[DFT (PBEsol)] monoclinic wolframite-type CuWO4 (P2/c), +3% biaxial strain in the (010) plane, other dimensions held (remark: not the ground state; doubtful: two programs disagree under PBEsol): D(E) averaged from about 0.4 eV below to about 0.4 eV above EF = 0.300 states/eV per atom, spin polarisation in the vicinity of the Fermi level = -32.77 %, strain energy = 15.89 meV per atom, average in-plane stress (tensile positive) = 7.443 GPa
[HSEsol] 4Hb-TaS2: D(E) averaged from about 0.4 eV below to about 0.4 eV above EF = 0.432 states/eV per atom
[rev-vdW-DF2] Sn3Pb3C4Ge2 (Cm): D(E) averaged from about 0.4 eV below to about 0.4 eV above EF = 0.151 states/eV per atom
[DFT (r2SCAN)] ordered PtS0.75Se1.25 (P3m1), under biaxial strain of +3% in the (0001) plane: D(E) averaged from about 0.4 eV below to about 0.4 eV above EF = 0.232 states/eV per atom